First-principles data

1. wurtzite GaN, substitutional platinum impurity at the gallium site (Pt_Ga), charge -1, spin 1, about C3v symmetry, nucleus: Ga with 4 N at 1.90 to 1.96 Å, 3.03 Å from the atom with the most spin, mean of 3 alike: DD-PBE0 on HSE06 geometries CQ(⁶⁹Ga) -12.1 MHz, net unpaired spin inside the atomic Voronoi polyhedron 0.009 electrons